Computed values

Q: What does r²SCAN+rVV10 give for InPbLiO4 in Imma?
A: The bulk modulus B$_0$ is 95 GPa.

Q: What does DFT (r2SCAN) give for MnNb$_{36}$Si$_{23}$ in Pmm2?
A: The bulk modulus B$_0$ is 200 GPa.

Q: What does DFT (PBEsol) give for Hf2AsTe2 in R-3m?
A: The bulk modulus B$_0$ is 41 GPa.

Q: What does DFT (r2SCAN) give for Sc$_6$O$_5$ in C2/m?
A: The bulk modulus B$_0$ is 166 GPa.

Q: What does DFT (r2SCAN) give for AlCaNaSi$_2$O$_7$ in P2$_1$?
A: The bulk modulus B$_0$ is 88 GPa.

Q: What does r²SCAN+rVV10 give for Al$_2$InSb$_3$ in Cc?
A: The bulk modulus B$_0$ is 54 GPa.

Q: What does r²SCAN+rVV10 give for In$_{36}$NiTe$_{17}$Se$_{18}$ in P3m1?
A: The bulk modulus B$_0$ is 25 GPa.

Task: estimate the DFT (r2SCAN) result for Ni2AlSi in P21.
Answer: bulk modulus B$_0$ 191 GPa